Simulation summary

DFT-LDA run on tungsten molybdenum vanadium telluride (WMo2VTe8) (P3m1) (remark: doubtful: the moment doesn't fit the electron count, so bands are partly filled on this k-mesh) finished: largest spin moment on one atom = 0.828 μB
HSE run on HLiNd2O3 (Immm) finished: largest spin moment on one atom = 2.831 μB
B1WC run on zinc-blende HgTe, Ge_Te center, 1/27 substitution finished: largest spin moment on one atom = 0.163 μB
HISS run on hafnium vanadium oxide (HfV2O6) (C2/m), (110) surface plane, 6.5-Å-thick slab finished: largest spin moment on one atom = 0.797 μB